Computed values

[r2SCAN] cubic RbI in No. 216: density = 2.47 g/cm³, energy above competing phases = 137 meV/atom, cohesive energy = 2.59 eV/atom [experiment: RbI (NaCl structure, Fm-3m): cohesive energy = 2.71 eV per atom; RbI (phase not stated): density = 3.625 g/cm³ (single crystal, 120 K)]
[r2SCAN] rhombohedral Na₂La₃PS₄ in No. 166: density = 3.88 g/cm³, energy above competing phases = 29 meV/atom, cohesive energy = 4.96 eV/atom
[PBE] Tm3NbO7 in Amm2: density = 8.23 g/cm³, energy above competing phases = 53 meV/atom
[r²SCAN+U] triclinic Na₂VIO₇ in No. 2: density = 3.95 g/cm³, energy above competing phases = 42 meV/atom
[PBE] rhombohedral Be₁₂C₃N₄ in No. 146: density = 2.54 g/cm³, energy above competing phases = 91 meV/atom, cohesive energy = 5.28 eV/atom
[r2SCAN] orthorhombic ZnSnNCl in No. 33: density = 5.00 g/cm³, cohesive energy = 3.11 eV/atom
[PBE] cubic MnZrF₆ in No. 225: density = 3.01 g/cm³, energy above competing phases = -55 meV/atom, cohesive energy = 5.37 eV/atom [experiment: density = 3.177 g/cm³ (cubic, ordered ReO3 type, X-ray density)]
[r²SCAN+U] tetragonal Tl₄Ti₃F₁₃ in No. 119: density = 5.81 g/cm³, energy above competing phases = 40 meV/atom
[r2SCAN] hexagonal Zr₂BeC₂ in No. 194: density = 6.23 g/cm³, cohesive energy = 6.87 eV/atom, states at Fermi level = 0.091 per eV per atom
[r²SCAN+rVV10] wurtzite-derived MnGeN₂: density = 5.50 g/cm³, cohesive energy = 4.74 eV/atom [experiment: density = 5.15 g/cm³ (MgGeN2 type, orthorhombic, hydrostatic displacement in CCl4)]
[r2SCAN] rhombohedral NaTmS₂ in No. 166: density = 4.87 g/cm³, energy above competing phases = -175 meV/atom
[r2SCAN] orthorhombic LaCo₄Ni in No. 65: density = 8.17 g/cm³, energy above competing phases = 56 meV/atom, cohesive energy = 4.61 eV/atom, states at Fermi level = 0.73 per eV per atom
[r²SCAN+D4] CdTiI6 in R3: density = 5.03 g/cm³
[r²SCAN+rVV10] monoclinic Pd₂InTe₄ in No. 12: density = 7.24 g/cm³, energy above competing phases = 133 meV/atom, cohesive energy = 3.34 eV/atom, states at Fermi level = 0.50 per eV per atom
[r2SCAN] rhombohedral KW₂N₃ in No. 160: density = 10.71 g/cm³, energy above competing phases = 28 meV/atom, cohesive energy = 5.73 eV/atom, states at Fermi level = 0.14 per eV per atom
[r²SCAN+U] monoclinic V₇O₈ in No. 12: density = 5.20 g/cm³
[r²SCAN+U] cubic Li₄CrO₅ in No. 216: density = 2.06 g/cm³, energy above competing phases = 42 meV/atom
[r2SCAN] Li2HoSb in Fm-3m: density = 6.51 g/cm³, energy above competing phases = 343 meV/atom, states at Fermi level = 0.58 per eV per atom
[r2SCAN] tetragonal Li₂CuGa in No. 129: density = 4.42 g/cm³, energy above competing phases = 92 meV/atom, cohesive energy = 2.63 eV/atom
[r²SCAN+rVV10] monoclinic OsReAsS₃ in No. 4: density = 9.43 g/cm³, energy above competing phases = 99 meV/atom, cohesive energy = 5.28 eV/atom
[r²SCAN+rVV10] CaGaSn in P3m1: density = 4.93 g/cm³, cohesive energy = 3.45 eV/atom, states at Fermi level = 0.329 per eV per atom
[r2SCAN] hexagonal ordered Sr₃.₅Ca₄.₅Ni in No. 187: density = 2.31 g/cm³, cohesive energy = 2.25 eV/atom
[r²SCAN+D4] monoclinic YNbN₂I₂ in No. 11: density = 5.05 g/cm³
[r2SCAN] kagome metal CsTi₃Bi₅: density = 7.72 g/cm³, cohesive energy = 3.29 eV/atom, states at Fermi level = 0.53 per eV per atom